With DFT (r2SCAN), we obtain for Nb14MoSn in P4/mmm an interband ε2 (3 eV) of 19 and an interband ε2 (5 eV) of 16.

Calculations on V2CrMn in P4/mmm with DFT (r2SCAN) yield an interband ε2 (0.5 eV) of 42, an interband ε2 (0.75 eV) of 36, an interband ε2 (1 eV) of 33, an interband ε2 (1.25 eV) of 19, an interband ε2 (1.5 eV) of 19 and an interband ε2 (2 eV) of 22.